Computed values

Formula & Space group & Case & measured & Method & Remark & Result \\
\hline
K2CaC2O6 & R-3m & Al substituting for C, 12.5% Al & - & r2SCAN & - & a 5.486 Å; cell parameter along the c axis 17.95 Å; average distance from the dopant site to its 3 nearest neighbors 1.677 Å; relative change in volume per atom 3.270 % \\
gallium aluminum antimonide GaAlSb₂ & C2, monoclinic & - & - & PBE & - & mean atomic volume 30.1 Å^3/atom \\
gallium aluminum arsenide Ga₂AlAs₃ & Pm, monoclinic & - & - & GFN1-xTB (tight binding) & - & Voigt–Reuss–Hill shear modulus 26.65 GPa; Hill Young's modulus E_H 69.28 GPa; ω_max(Γ) of the simulation cell 332.3 cm-1; Voigt-Reuss-Hill Poisson ratio ν_VRH 0.300; empirically predicted hardness H_V 4.024 GPa; longitudinal wave velocity of the polycrystalline aggregate 4.466 km s⁻¹ \\
MnFeCoPd3Ni6 & Pm & - & - & PBEsol & - & mean atomic volume 11.8 Å^3/atom \\
SnGeSSe & P2₁/m, monoclinic & isolated sheet, layer count 2 & - & HSE06@PBE & doubtful: the k-points may have missed a band edge, or a crossing of bands & conduction band minimum below the vacuum level 3.62 eV \\
HfO2 & P42/nmc & (100) surface, 3.6 Å film & - & PBE & - & ionization energy 6.03 eV \\
iridium oxide IrO₂ & P4₂/mnm, tetragonal & (100) surface, d_slab = 9.0 Å & - & optB86b-vdW & doubtful: it includes the strain energy of another functional's geometry & γ_surf 2.42 J m-2 \\
lithium titanium oxide LiTiO₂ & I4₁/amd, tetragonal & (100) surface, d_slab = 8.1 Å & - & r2SCAN & - & density of states within about 0.2 eV of the Fermi energy 0.247 states/eV per atom \\
zinc-blende AlP & - & - & band gap 2.5 eV (300 K) & HSE06 & doubtful: the pseudopotential, basis or grid may have caused an error & theoretical bandgap 2.45 eV \\
cubic WO₃ & - & H_O defect, site fraction 1/24 & - & PBE & doubtful: it includes the strain energy of another functional's geometry & substitutional energy 2.45 eV \\
indium gallium phosphide In₂GaP₃ & P3m1, trigonal & (112̄0) surface, d_slab = 8.1 Å & - & HSE06@PBE & - & theoretical bandgap 1.96 eV \\
Fe-Pt compound FePt & R3̄m, rhombohedral & (112̄0) surface, d_slab = 6.7 Å & - & PBEsol & - & density of states within about 0.2 eV of the Fermi energy 0.989 states/eV per atom; near-E_F spin polarization -46.07 %; largest local magnetic moment (spin contribution) 3.084 μ_B \\
barium strontium titanium oxide Ba₂SrTi₃O₉ & Pm, monoclinic & - & - & SCAN & doubtful: it includes the strain energy of another functional's geometry & E_f -3.47 eV per atom \\
Sb₂InGaSe₄Te₂ & Cm, monoclinic & - & - & r2SCAN+rVV10 & doubtful: it includes the strain energy of another functional's geometry & SbGaSe₂Te–SbInSe₂Te mixing energy (Cm endmembers as reference) -5.829 meV/atom \\
zinc aluminum nitride Zn₃Al₂N₄ & C2/c, monoclinic & - & - & HSE06@PBE & - & theoretical bandgap 2.46 eV \\
CrPt3Se8 & P2/m & sheet, 1 layer & - & rev-vdW-DF2 & - & theoretical bandgap 0.00 eV \\